Calculated properties

[PBEsol] intermetallic Mg3La, thin (0001)-oriented layer, approximately 8 Å thick, with Sc on the outermost La sites: workfunction = 3.6 eV
[r2SCAN] AuCu3-type YbTl3, (111)-oriented surface, 8.2 Å thick: workfunction = 3.6 eV
[PBEsol] intermetallic Ca3MgAg2 [P4/mmm, no. 123], (110)-oriented surface, 10.3 Å thick: workfunction = 2.8 eV
[PBEsol] ScHf2Si2 (scandium hafnium silicide) [P4/mbm, no. 127], (100)-oriented surface, 7.0 Å thick: workfunction = 3.7 eV
[PBEsol] Ti4NbGe3 (titanium niobium germanide) [I4/mcm, no. 140], (100)-oriented surface, 10.0 Å thick: workfunction = 4.2 eV
[HSE06] Ti3ZnN (titanium zinc nitride) [P6_3/mmc, no. 194], (10-10)-oriented surface, 19.6 Å thick: workfunction = 4.3 eV
[rev-vdW-DF2] Zr2Ir6B (zirconium iridium boride) [Fm-3m, no. 225], (111)-oriented surface, 18.6 Å thick: workfunction = 5.5 eV
[HISS] intermetallic IrCo2 [P-6m2, no. 187], (11-20)-oriented surface, 5.2 Å thick (remark: not the ground state; doubtful): workfunction = 4.6 eV
[r2SCAN+rVV10] Ni7Al3 [C2/m], (010) surface, 7.3 Å film: workfunction = 4.8 eV
[LDA] MoNiCu [P-6m2], (11-20) surface, 10.2 Å film: workfunction = 5.3 eV
[r2SCAN] Li2CdSb (lithium cadmium antimonide), thin (110)-oriented layer, approximately 7 Å thick, with Tl on the outermost Cd sites (remark: doubtful: the k-mesh, or the interpolation on it, may be too coarse): workfunction = 3.7 eV
[r2SCAN] intermetallic La2PdAl6 [P-3m1, no. 164], (10-10)-oriented surface, 10.5 Å thick: workfunction = 3.0 eV
[LDA] Cu3Si (copper silicide) [Pm-3m, no. 221], (111)-oriented surface, 10.4 Å thick: workfunction = 5.1 eV
[r2SCAN] Zr2PtGe2 (zirconium platinum germanide) [C2/m, no. 12], (100)-oriented surface, 8.9 Å thick: workfunction = 4.1 eV
[PBEsol] hexagonal FeGe, (10-11)-oriented surface, 7.7 Å thick: workfunction = 4.8 eV
[HSE06] Hf2Sb [I4/mmm], (001) surface, 18.9 Å film: workfunction = 4.2 eV
[HSE12] intermetallic WCr [Pm-3m, no. 221], (110)-oriented surface, 8.5 Å thick: workfunction = 5.0 eV
[BEEF-vdW] HfW2TiO8 [Imm2], (100) surface, 10.1 Å film: workfunction = 4.4 eV
[r2SCAN+D3(BJ)-ATM] intermetallic CaMgLa2 [P4/mmm, no. 123], (110)-oriented surface, 14.1 Å thick: workfunction = 2.9 eV
[HISS] intermetallic Co3CuAl2 [P4mm, no. 99], (110)-oriented surface, 3.9 Å thick: workfunction = 4.3 eV
[PBEsol] VTeSe4, Br substituting for Se (site 2 of 2) in a sheet, 1 in 24: workfunction = 5.2 eV
[HSE06] intermetallic Pt3Ni [I4/mmm, no. 139], (100)-oriented surface, 3.8 Å thick (remark: doubtful): workfunction = 5.4 eV
[LDA] UNi2P2 (uranium nickel phosphide) [I4/mmm, no. 139], (100)-oriented surface, 7.4 Å thick: workfunction = 4.1 eV
[r2SCAN+SOC] L10 CoNi, (110)-oriented surface, 5.1 Å thick: workfunction = 4.7 eV
[LDA] MoSi2 (molybdenum silicide) [Pnma, no. 62], (001)-oriented surface, 16.7 Å thick: workfunction = 4.0 eV [experimental value: MoSi2 (I4/mmm): work function 4.73 eV]
[r2SCAN] InSbTe4 [C2/m, no. 12], (100)-oriented surface, 11.1 Å thick: workfunction = 5.1 eV
[r2SCAN] Ba2CoN2 (barium cobalt nitride) [I4/mmm, no. 139], (001)-oriented surface, 19.0 Å thick (remark: doubtful): workfunction = 1.5 eV
[HSE06] MnCoGe [Pnma], (010) surface, 3.7 Å film: workfunction = 4.0 eV
[r2SCAN] Ba8Mg [I4/mmm], (110) surface, 10.1 Å film: workfunction = 2.5 eV
[HSE06+D3(BJ)] Ta2MoS5Se [Cm, no. 8], 2D sheet, 1-layer (remark: doubtful): workfunction = 6.1 eV
[AM05] Mg2Ga [R32], (10-10) surface, 6.2 Å film: workfunction = 3.1 eV
[r2SCAN+SOC] intermetallic Au8Sn [I4/mmm, no. 139], (001)-oriented surface, 8.2 Å thick: workfunction = 5.0 eV